First-principles data

Compound, Space group, Case, Method, Remark, Result
orthorhombic Hf3RhO, "Cmcm, #63", -, Boltzmann equation in r²SCAN, "without scattering by electrons; metallic, and in good metals electrons carry most of the heat; the lattice part leaves out scattering by electrons, so may be too high", ratio of the best direction's lattice thermal conductivity to the worst's at 300 K by the Boltzmann equation in r2SCAN 1.66; lattice thermal conductivity in its worst direction at 300 K by the Boltzmann equation in r2SCAN 2.68 W/(m K); mean lattice thermal conductivity in r2SCAN at 300 K 3.6 W/(m K)
berndtite (SnS2), "P-3m1, #164", "temperature: 600, bands: hse06, carriers: holes, doping: 19", r²SCAN's bands fitted to HSE06's (with spin-orbit coupling), -, "band gap of the bands used, in HSE06 with spin-orbit coupling 2.31 eV"
Hg4Se3S, P3221, -, r²SCAN+rVV10, -, magnetic moment 0.00 μB/atom
Zn5In2S8, I-4m2, (301) surface, r²SCAN, may be polar, surface energy 0.62 J/m2